## amorphous Ga-Zn oxide (Ga:Zn = 5:1), Ga atom (bonded to 4 O at 1.80 to 1.89 Å) (the 2nd highest in coupling of 3 such), defect-free, quenched sample 5
LAK on r²SCAN geometries results
remark: such values missed their lab check; a learned potential made the glass; the sign means little, as η is near 1
⁷¹Ga C_Q: -17.5 MHz

## amorphous gallium-zinc oxide (2:1 Ga:Zn), Ga atom (bonded to 4 O; 2.34 Å from the defect) at interstitial H (charge -1; as H on metal; nearest metals Ga at 1.6 Å, Zn at 2.1 Å, Ga at 2.3 Å, Ga at 2.9 Å and Ga at 3.1 Å)
LAK on r²SCAN geometries results
remark: such values missed their lab check; a learned potential made the glass; usually not the lowest form at this charge; includes a lasting rearrangement of the glass
⁷¹Ga C_Q: 23.0 MHz

## amorphous InGaZnO4 (cooled at 3 K/ps), Ga atom (bonded to 4 O; 3.35 Å from the defect) at an O vacancy with one H 2.1 Å away (charge -1; as H on metal; the missing O was bonded to 2 In, 1 Ga and 1 Zn; the metals nearest to the vacant site are In at 1.3 Å, In at 2.1 Å, Ga at 2.3 Å, Zn at 2.7 Å and Ga at 3.4 Å)
HSE06 on r²SCAN geometries results
remark: such values missed their lab check; a learned potential made the glass; metals trap two of the electrons, and in HSE06 such forms are almost never as stable as charge +1
⁷¹Ga C_Q: -22.2 MHz

## non-crystalline In–Ga–Zn oxide with [In]:[Ga]:[Zn] = 3:2:1, Ga atom (bonded to 4 O; 2.76 Å from the defect) at an O vacancy holding two H (charge +2; as one H on metal and a hydroxyl; the missing O was bonded to 2 In and 1 Ga; nearest metals In at 2.0 Å, In at 2.1 Å, Ga at 2.8 Å, Ga at 3.0 Å and Ga at 3.4 Å)
r2SCAN results
remark: such values missed their lab check; a learned potential made the glass
⁷¹Ga C_Q: 12.5 MHz
η$_{Q}$: 0.35

## amorphous Ga$_{2}$O$_{3}$, Ga atom (bonded to 5 O at 1.89 to 2.06 Å), melt-quench model no. 7, without defects
LAK on r²SCAN geometries results
remark: such values missed their lab check; a learned potential made the glass
⁷¹Ga C_Q: 16.3 MHz

## amorphous indium-gallium oxide (1:2 In:Ga), Ga atom (bonded to 4 O at 1.78 to 1.93 Å), melt-quench model no. 4, without defects
LAK on r²SCAN geometries results
remark: such values missed their lab check; a learned potential made the glass
⁷¹Ga C_Q: 20.5 MHz

## amorphous In-Ga oxide (In:Ga = 2:1), Ga atom (bonded to 5 O; 3.92 Å from the defect) at an O vacancy holding one H (charge -1; as H on metal; the missing O was bonded to 1 In and 2 Ga; nearest metals In at 1.7 Å, Ga at 1.9 Å, Ga at 2.4 Å, In at 3.2 Å and Ga at 3.4 Å)
r2SCAN results
remark: such values missed their lab check; a learned potential made the glass; it may ionize in a larger cell; metals trap two of the electrons, and in HSE06 such forms are almost never as stable as charge +1
⁷¹Ga C_Q: 12.5 MHz
η$_{Q}$: 0.39

## amorphous indium-gallium oxide (1:5 In:Ga), Ga atom (bonded to 5 O; 3.38 Å from the defect) at interstitial H (charge -1; as a hydroxyl; nearest metals Ga at 2.4 Å, Ga at 2.5 Å, In at 2.6 Å, Ga at 3.0 Å and Ga at 3.1 Å)
HSE06 on r²SCAN geometries results
remark: such values missed their lab check; a learned potential made the glass; metals trap two of the electrons, and in HSE06 such forms are almost never as stable as charge +1
⁷¹Ga C_Q: -17.0 MHz